Simulation summary

Compound	Space group	Case	Functional	Remark	Result
RbAsI4O12	C2	-	DFT-HSE06	-	atomic volume 17.9 A^3/atom
BiNi8CuSn2	P3m1	-	DFT-HSE06	-	density of states within about 0.4 eV of the Fermi energy 0.431 states/eV per atom
Co6Pd2Sn3Sb	Pmm2	-	DFT-r2SCAN	doubtful: it includes the strain energy of another functional's geometry	E_f 0.10 eV per atom
ScTaO4	Cmmm	under uniaxial strain of -2% in the [010] direction	SevenNet-0 (machine-learned potential)	-	atomic volume 12.1 A^3/atom
alpha-tetrathiafulvalene (C6H4S4)	P21/c	at 1 GPa	HSE06+D3(BJ)	-	computed band gap Eg 2.04 eV
Rh10SnGe5	Pm	-	DFT-r2SCAN	-	atomic volume 14.4 A^3/atom
BaAl2Hf2O8	P-3	-	DFT-HSE06	-	computed band gap Eg 5.75 eV
C6H18Cr2N12	R-3	uniaxially strained by +1.6% along [1-100], zero transverse strain	r2SCAN+rVV10	doubtful	hole effective mass (harmonic mean over directions) 7.296 m_0
BaSiOSe2	P212121	lattice fixed to that of SrSiOSe2	DFT-r2SCAN	-	elastic Debye temperature θD 248.5 K
TaIr3Al2	P4/mmm	-	PET-OMAD-S (machine-learned potential)	-	Voigt–Reuss–Hill shear modulus 122.6 GPa; VRH-averaged elastic modulus E 315.2 GPa; c11 430.1 GPa; c12 135.2 GPa; c13 181.3 GPa; c33 349.6 GPa
W2Co3PtNi2	Pmm2	-	DFT-PBEsol	-	density of states within about 0.2 eV of the Fermi energy 0.795 states/eV per atom; Voigt–Reuss–Hill shear modulus 118.8 GPa; VRH-averaged elastic modulus E 313.9 GPa; Poisson's ratio (Voigt–Reuss–Hill average) 0.321; longitudinal sound speed in the polycrystalline material 5.521 km/s; vt (polycrystal) 2.832 km/s
Au2Ni2SnBi	Cmcm	-	PET-OMat-S (machine-learned potential)	-	atomic volume 18.9 A^3/atom